{"formula": "Sr2CdTeO6", "sg": "P21/c", "xc": "r2SCAN", "change of the gap with temperature near 300 K at a fixed lattice, with r2SCAN's phonons [meV/K]": -0.783}